When CH2C(CH2)O* + O* → CH2C(CH)O* + OH* on Ru(10-15) is calculated with harmonic transition-state theory on r2SCAN+rVV10//rev-vdW-DF2 (remark: the same calculation in rev-vdW-DF2 missed its lab check on barriers), the log10 of the site-normalized forward rate constant in s⁻¹ at unit coverages, 200 °C is -4.1, the log10 of the site-normalized forward rate constant in s⁻¹ at unit coverages, 300 °C is -1.1, the log10 of the site-normalized forward rate constant in s⁻¹ at unit coverages, 400 °C is 1.1 and the log10 k_b (s⁻¹ per site, unit coverages) at 300 °C is -0.7.
When CH3OH(a) → CH2OH(a) + H(a) on the Mo(110) surface with a preadsorbed fluorine density of 7.1 atoms/nm² (simulation cell of 1.12 nm² in the surface plane) is calculated with harmonic transition-state theory on optB88-vdW//rev-vdW-DF2 (remark: the same calculation in rev-vdW-DF2 missed its lab check on clean surfaces' barriers; the barrier may be too high, as the path starts above the reactants' lowest state; the layer rearranges into a higher form than its reference, and a lower one may exist), the log10(k_f/s⁻¹) at 200 °C is 2.3, the log10(k_f/s⁻¹) at 300 °C is 4.1 and the log10(k_f/s⁻¹) at 400 °C is 5.4.